Calculated properties

Within ωB97M-V//ωB97X-D3(BJ), CHCl3 → CHCl2 + Cl (gas phase) (remark: not checked against measurements) is found to have a bond dissociation energy at 0 K of 3.16 eV.

Within hybrid DFT (HSE06), the Ti_Hf defect in ordered Hf0.5Zr0.5O2 in Pc, No. 7 (polar orthorhombic phase, Hf and Zr in alternate (001) planes, charge +2, spin 1, about C1 symmetry, nucleus: Zr with 7 O at 2.10 to 2.23 Å, 2.19 Å from the atom with the most spin) (remark: not checked against measurements; a lower, rearranged state exists; the sign means little, as η is near 1) is found to have a C_Q(⁹¹Zr) of 17.9 MHz and an electric field gradient asymmetry parameter of 0.95.

Li on C's site in C in Fd-3m (in its lowest form at each charge) was studied in hybrid DFT (HSE06) (remark: the spin is unsure), where its thermodynamic transition level ε(+1/0) relative to the valence band maximum at a hydrostatic volumetric strain of -1.5% equals 0.966 eV, its thermodynamic transition level ε(+1/0) relative to the valence band maximum at a hydrostatic volumetric strain of +1.5% equals 0.948 eV, its charge transition level ε(+1/0) relative to the VBM at -2% biaxial strain in the (001) plane, most favorable defect orientation equals 0.851 eV, its charge transition level ε(+1/0) relative to the VBM at +2% biaxial strain in the (001) plane, most favorable defect orientation equals 0.705 eV, its (+1/0) charge transition level above the VBM at -1% strain under uniaxial stress along [110], most favorable defect orientation equals 0.946 eV and its (+1/0) charge transition level above the VBM at +1% strain under uniaxial stress along [110], most favorable defect orientation equals 0.923 eV.

The Si_O defect in beta-Ga2O3 in C2/m, No. 12 (Wyckoff letter i, multiplicity 4, bonded to 3 Ga, mean bond length 1.87 Å) was studied in DFT (r2SCAN), where its d_min(Si–O), q = +4 equals 1.67 angstrom, its displacement of Si from the lattice site in charge state +4 equals 2.42 angstrom, its d_min(Si–O), q = +2 equals 1.72 angstrom, its displacement of Si from the lattice site in charge state +2 equals 1.58 angstrom, its d_min(Si–O), q = 0 equals 1.80 angstrom and its displacement of Si from the lattice site in charge state 0 equals 0.64 angstrom.

Within transition-state theory on HSE06-D3(BJ)//r2SCAN+rVV10, bis(cyclopentadienyl)dihydridomolybdenum adsorbed on a full inhibitor layer of (dimethylamino)trimethylsilane (bound by SiMe3(NMe2) + H* → SiC3H9* + C2H7N; 2.7 per nm²), less one molecule per cell, on amorphous Al2O3 with 7.2 OH/nm² (1.11 nm² supercell) (remark: not checked against measurements; one patch of a glass that a learned potential made; the slab has a lower form; with estimated vibrations) is found to have an Arrhenius activation energy for molecular desorption (250 °C) of 0.91 eV, a log10 of the first-order rate constant for molecular desorption in s⁻¹ at 150 °C of 6.2, a log10 of the first-order rate constant for molecular desorption in s⁻¹ at 250 °C of 8.3 and a log10 of the first-order rate constant for molecular desorption in s⁻¹ at 350 °C of 9.7.

SiHBr3_ads → SiBr3_ads + H_ads on silicon-terminated tetragonal WSi2(112) was studied in rev-vdW-DF2 (remark: not checked against measurements), where its energy change of the surface reaction, each species adsorbed on its own equals -1.38 eV.

Within hybrid DFT (HSE06), Ti on Ga's site in wurtzite GaN in P63mc (charge 0, spin 1/2, about Cs symmetry, nucleus: N with 3 Ga at 1.94 Å and 1 Ti at 2.04 Å, 2.04 Å from the atom with the most spin) is found to have a ¹⁴N isotropic hyperfine coupling constant of -3.72 MHz, a dipolar hyperfine coupling T of ¹⁴N (A∥ = A_iso + 2T) of 0.81 MHz, a C_Q(¹⁴N) of -1.48 MHz, an electric field gradient asymmetry parameter of 0.26, a spin density integrated over the atom's Voronoi cell of 0.018 electrons and an integrated s spin density inside the atomic PAW sphere of -0.001 electrons.

F adatom on free-standing monolayer h-BN was studied in rev-vdW-DF2 (remark: depends on the cell's size; the conduction band edge is a weakly bound state; such values missed their lab check), where its donor ionization energy (+/0) equals 4.87 eV.

Within DFT (r2SCAN), a S_O-Va_Zn pair in wurtzite OZn in P63mc, No. 186 (q = -2) is found to have an average Bader charge of 2 O atoms 2.6 Å from the defect center of -1.25 e, an average Bader charge of 3 Zn atoms 2.7 Å from the defect center of 1.15 e, a net Bader charge of one oxygen atom located 2.8 Å from the centre of the defect of -1.27 e, a net Bader charge of one zinc atom located 3.0 Å from the centre of the defect of 1.28 e, an average Bader charge of 4 Zn atoms 3.3 Å from the defect center of 1.27 e and an average Bader charge of 2 Zn atoms 3.6 Å from the defect center of 1.27 e.

Within LAK on r2SCAN geometries, an In atom (bonded to 5 O; 3.73 Å from the defect) at an O vacancy holding one H (charge +1; as H on metal; the missing O was bonded to 2 Ga and 1 Zn; nearest metals Ga at 1.8 Å, Ga at 2.1 Å, Zn at 2.7 Å, In at 3.6 Å and In at 3.9 Å) in amorphous InGaZnO4 of low density (5.24 g/cm³) (remark: such values missed their lab check, which had only other elements; a learned potential made the glass) is found to have a ¹¹⁵In NQCC (C_Q) of 193 MHz.

Within RPBE//rev-vdW-DF2, the elementary step BH2Cl* + * → BHCl* + H* on Mo(111) (remark: the barrier may be far too high, as the path may not begin at the reactant's lowest pose; a reactant or product has no intact minimum; further bonds break past the saddle) is found to have an activation energy from the adsorbed reactant of 0.42 eV and an E_a,app (from the gas-phase reactant) of -1.44 eV.

Within rev-vdW-DF2, the reaction Al(C2H5)(CH3)* → Al(C2H5)* + CH3* on Al-terminated Al3Ti(110) (remark: this method puts whole depositions too far uphill) is found to have an energy change of the surface reaction, each species adsorbed on its own of 0.08 eV.